* MnNi$_{6}$Ir [P4/mmm]: DFT (r2SCAN) V$_{zz}$(Ir) 3.53 ×10²¹ V/m², η$_{Q}$(Ir) 0.00
* Y3Mg3IrCuAl [P-6]: DFT (r2SCAN) V$_{zz}$(Ir) 29.6 ×10²¹ V/m², η$_{Q}$(Ir) 0.00, abs(C$_{Q}$) for Ir 584 MHz, highest-frequency Ir NQR line 292 MHz
* YRuIr2B [P4/mmm]: DFT (r2SCAN) V$_{zz}$(Ru) -4.48 ×10²¹ V/m², abs(C$_{Q}$) for Ru 49.8 MHz, highest-frequency Ru NQR line 14.9 MHz
* PtIn$_{2}$ [C2/m]: DFT (r2SCAN) V$_{zz}$(Pt) -18.4 ×10²¹ V/m², η$_{Q}$(Pt) 0.66
* LaPdAuSn2 [I-4m2]: DFT (r2SCAN) V$_{zz}$(Au) -3.56 ×10²¹ V/m², η$_{Q}$(Au) 0.00, abs(C$_{Q}$) for Au 47.1 MHz, highest-frequency Au NQR line 23.6 MHz
* B11 TiAu [P4/nmm]: DFT (r2SCAN) V$_{zz}$(Au) -19.9 ×10²¹ V/m², η$_{Q}$(Au) 0.00
* AuAsTe [Pca2$_{1}$]: r²SCAN+rVV10 V$_{zz}$(Au) 25.5 ×10²¹ V/m², η$_{Q}$(Au) 0.06, abs(C$_{Q}$) for Au 338 MHz, highest-frequency Au NQR line 169 MHz
* Ni$_{7}$PtSi$_{8}$ [P$\bar{1}$]: DFT (r2SCAN) V$_{zz}$(Pt) 8.78 ×10²¹ V/m², η$_{Q}$(Pt) 0.22
* RbAu$_{2}$F$_{7}$ [C2/c]: DFT (r2SCAN) V$_{zz}$(Au) -24.3 ×10²¹ V/m², η$_{Q}$(Au) 0.70
* AuH3SI3 [Pc]: r²SCAN+rVV10 V$_{zz}$(Au) -19.2 ×10²¹ V/m², η$_{Q}$(Au) 0.24, abs(C$_{Q}$) for Au 254 MHz, highest-frequency Au NQR line 128 MHz
* ScNi2IrB [P4/mmm]: DFT (r2SCAN) V$_{zz}$(Ir) -24.3 ×10²¹ V/m², η$_{Q}$(Ir) 0.00, abs(C$_{Q}$) for Ir 479 MHz, highest-frequency Ir NQR line 239 MHz
* Ba$_{6}$PdAu [R$\bar{3}$]: DFT (r2SCAN) V$_{zz}$(Ba) -7.46 ×10²¹ V/m², η$_{Q}$(Ba) 0.32, abs(C$_{Q}$) for Ba 42.6 MHz, highest-frequency Ba NQR line 21.6 MHz, V$_{zz}$(Pd) 0.62 ×10²¹ V/m², η$_{Q}$(Pd) 0.00
* SrAgAu$_{2}$Zn [I$\bar{4}$m2]: DFT (r2SCAN) V$_{zz}$(Au) -21.5 ×10²¹ V/m², η$_{Q}$(Au) 0.15, abs(C$_{Q}$) for Au 284 MHz, highest-frequency Au NQR line 143 MHz
* Ir$_{3}$Ga$_{2}$S$_{2}$ [R$\bar{3}$m]: DFT (r2SCAN) V$_{zz}$(Ir) 3.16 ×10²¹ V/m², η$_{Q}$(Ir) 0.92, abs(C$_{Q}$) for Ir 62.4 MHz, highest-frequency Ir NQR line 35.3 MHz
* CaYAg [I4mm]: DFT (r2SCAN) V$_{zz}$(Ag) 1.15 ×10²¹ V/m², η$_{Q}$(Ag) 0.08
* Tl8HgO4 [C2/m]: r²SCAN+rVV10 V$_{zz}$(Hg) -5.46 ×10²¹ V/m², η$_{Q}$(Hg) 0.53, abs(C$_{Q}$) for Hg 51.1 MHz, highest-frequency Hg NQR line 26.7 MHz